[r2SCAN meta-GGA] NbRh₃ in Pm-3m, biaxial ε∥ = -3%, (111) plane (remark: without LO-TO splitting): ω_max(Γ) = 272 cm-1